1. SrYF5 (Immm): r2SCAN (remark: doubtful) hole mass (harmonic mean over directions) 6.902 m_e
2. CaLiBi (P4/nmm): r2SCAN hole mass (harmonic mean over directions) 0.212 m_e
3. BaSbO3 (C2/m): mTASK (remark: doubtful) hole mass (harmonic mean over directions) 0.589 m_e
4. AgAlO8Se2 (C2/m), at 4 GPa: TPSS (remark: doubtful) hole mass (harmonic mean over directions) 2.215 m_e